Computed values

Si2Te in Cmcm, under 2 GPa pressure by r2SCAN+rVV10 (remark: without LO-TO splitting) → ω_max(Γ) 511 1/cm
CdHg4S5 in R3m by DFT (PBEsol) (remark: without LO-TO splitting) → ω_max(Γ) 286 1/cm
BeCu2PbSe4 in I-42m by PET-OMAD-S (machine-learned potential) (remark: without LO-TO splitting) → ω_max(Γ) 509 1/cm
PdO2 in R-3m, on the lattice of NiO2 by r2SCAN+D3(BJ) (remark: without LO-TO splitting) → ω_max(Γ) 659 1/cm
Ag2CaBaAs2 in P-3m1, ε_biax = +1% in the (11-20) plane by DFT (PBEsol) (remark: without LO-TO splitting) → ω_max(Γ) 194 1/cm
InAl4AsSb4 in R3m by DFT (PBEsol) (remark: without LO-TO splitting) → ω_max(Γ) 348 1/cm
TaCsF6 in Fm-3m by DFT (r2SCAN) (remark: without LO-TO splitting) → ω_max(Γ) 690 1/cm
Zn2BeMnO4 in I-42m by SevenNet-l3i5 (machine-learned potential) (remark: without LO-TO splitting) → ω_max(Γ) 627 1/cm
Zn4CuIr in P4/mmm by hybrid DFT (HSE06) (remark: without LO-TO splitting) → ω_max(Γ) 202 1/cm
Be2Si2N3Sb in C2 by PET-OMAD-S (machine-learned potential) (remark: without LO-TO splitting) → ω_max(Γ) 955 1/cm
ZrPd2In in Fm-3m by DFT (r2SCAN) (remark: without LO-TO splitting) → ω_max(Γ) 166 1/cm
MgCaSe2 in R-3m by DFT (LDA) (remark: without LO-TO splitting) → ω_max(Γ) 291 1/cm
1T-VTe2 in P-3m1, ε_biax = -1.5% in the (0001) plane by rVV10 (remark: without LO-TO splitting) → ω_max(Γ) 256 1/cm
SnPbGe2Si8 in P1, -1.2% biaxial strain in the (010) plane by PET-OMat-S (machine-learned potential) (remark: without LO-TO splitting) → ω_max(Γ) 496 1/cm
TiMgCu2S2Se2 in Fmm2 by DFT (PBEsol) (remark: without LO-TO splitting) → ω_max(Γ) 407 1/cm
V2NbZrGe2 in P4mm by PET-OMAD-S (machine-learned potential) (remark: without LO-TO splitting) → ω_max(Γ) 301 1/cm
BiRb2CsF6 in R3, ε_biax = +1% in the (0001) plane by DFT (PBEsol) (remark: without LO-TO splitting) → ω_max(Γ) 413 1/cm
Hg6S5Se in R3m by PET-OMAD-S (machine-learned potential) (remark: without LO-TO splitting) → ω_max(Γ) 280 1/cm
AlTiPt6 in P4/mmm by SevenNet-0 (machine-learned potential) (remark: without LO-TO splitting) → ω_max(Γ) 204 1/cm
SiHF3 in Cmc21, under 1.5 GPa pressure by HSE06+D3 (remark: without LO-TO splitting) → ω_max(Γ) 2431 1/cm
Cd2Be2SeTe3 in Fmm2 by DFT (PBEsol) (remark: without LO-TO splitting) → ω_max(Γ) 461 1/cm
Cu2CrS4 in I-42m by DFT (LDA) (remark: without LO-TO splitting) → ω_max(Γ) 489 1/cm
Li2InBS4 in I-4 by MACE-MPA-0+D3(BJ) (machine-learned potential) (remark: without LO-TO splitting) → ω_max(Γ) 589 1/cm
WYB4 in P6/mmm by PET-OMat-S (machine-learned potential) (remark: without LO-TO splitting) → ω_max(Γ) 742 1/cm
AlCuCo in I4mm by DFT (PBEsol) (remark: without LO-TO splitting) → ω_max(Γ) 329 1/cm
SrIn4 in I4/mmm, on the lattice of KIn4 by DFT (PBEsol) (remark: without LO-TO splitting) → ω_max(Γ) 155 1/cm
Al4P3As in R-3m by MACE-MPA-0 (machine-learned potential) (remark: without LO-TO splitting) → ω_max(Γ) 288 1/cm
Ti2ScMgN in P4/mmm by DFT (PBEsol) (remark: without LO-TO splitting) → ω_max(Γ) 571 1/cm
CuKO in I4/mmm by DFT (PBEsol) (remark: without LO-TO splitting) → ω_max(Γ) 609 1/cm
BaCu2O2 in I41/amd by r2SCAN+D3(BJ) (remark: without LO-TO splitting) → ω_max(Γ) 616 1/cm
AuRu2Y3 in P4/mmm, uniaxial strain ∥ [100]: -1.5% by hybrid DFT (HSE06) (remark: without LO-TO splitting) → ω_max(Γ) 220 1/cm
YGaSe2 in R-3m by PET-OMat-S (machine-learned potential) (remark: without LO-TO splitting) → ω_max(Γ) 196 1/cm